Compound & Space group & Functional & Result \\
\hline
C₁₄H₁₆O & P1̄ & r2SCAN+rVV10 & energy above the convex hull 106 meV per atom; cohesive energy (E_coh) 4.92 eV per atom; density 1.31 g/cm3 \\
C7H7NO4Se & P212121 & r2SCAN+rVV10 & electron occupation of the 2p subshell per nitrogen atom 4.1; nitrogen 2p band centre (filled states only, valence band top at zero) -5.51 eV; electron occupation of the 4p subshell per selenium atom 2.5; selenium 4p band centre (filled states only, valence band top at zero) -4.84 eV \\
Al₈Rh₂Cr & Immm & DFT-r2SCAN & dNN(Cr–Al) 2.55 Å; dNN(Rh–Al) 2.56 Å \\
Sc6MgAl5 & Cmmm & DFT-r2SCAN & theoretical E_gap 0.0 eV \\